First-principles data

1. LaPt3Ge2 (P6_3/mmc): r²SCAN Fermi-level density of states g(E_F) in the presence of SOC 0.48 per eV per atom
2. Mn2V3O8 (C2/m): r2SCAN + SOC Mn orbital moment for magnetization along [0.30 0.20 1] -0.003 Bohr magnetons, Mn orbital moment for magnetization along [1 0.33 −0.97] -0.002 Bohr magnetons
3. LaIrCuGa2 (P4/nmm): r²SCAN σ_abs/V for a small spherical nanoparticle in water at λ = 400–700 nm 19 μm²/μm³, σ_abs/V for a small spherical nanoparticle in water at λ = 700–1350 nm 5.6 μm²/μm³
4. CaLaAu4Zn2 (P4/mmm): r²SCAN Fermi-level density of states g(E_F) in the presence of SOC 0.44 per eV per atom